## the gas-phase ion-pair formation e⁻ + Ti(iPr)(OMe)3 → Ti(OMe)3⁺ + iPr⁻ + e⁻
r2SCAN-D4//ωB97X-D3(BJ) results
remark: not checked against measurements
thermochemical threshold energy at 0 K: 8.92 eV

## a-InGaZnO$_4$ obtained at a quenching rate of 270 K ps⁻¹, H atom (neighbours Zn at 1.79 Å (which has 4 O), In at 2.06 Å (4 O); nearest O at 2.43 and 2.52 Å) with the most spin in its sphere at interstitial H (charge 0; as H on metal; nearest metals Zn at 1.8 Å, In at 2.1 Å, In at 2.7 Å, Ga at 3.2 Å and In at 3.5 Å)
DFT (r2SCAN) results
remark: a learned potential made the glass; the structure isn't a minimum in HSE06; this form is never the stable one in HSE06
isotropic ¹H hyperfine coupling: 673 MHz
principal ¹H hyperfine value (smallest in size): 670 MHz
principal ¹H hyperfine value (middle in size): 672 MHz
principal ¹H hyperfine value (largest in size): 677 MHz

## a-SiO$_2$ with an OH site density of 4.1 sites/nm², tris(dimethylamino)(methyl)silane adsorbed, supercell area 1.45 nm², p$_{gas}$ = 10 Pa
transition-state theory on optB88-vdW//r2SCAN+rVV10 results
remark: not checked against measurements; one patch of a glass that a learned potential made; the slab has a lower form
log10 of the equilibrium fractional coverage by the intact molecule, ignoring reactions (250 °C): -3.0

## acetic acid adsorbed on hydroxylated monoclinic HfO2(-111), with 2.3 terminal OH and 2.3 bridging OH per nm², molecular adsorption, coverage 0.76 nm⁻²
RPA@PBEsol//r2SCAN+rVV10 results
remark: not checked against measurements; at best metastable, as a reacted form is lower in r2SCAN+rVV10
adsorption energy (negative if bound): -1.43 eV